First-principles data

r²SCAN predicts that the (023) surface of Hf4GaC2 (Cmcm) has a work function of 3.65 eV.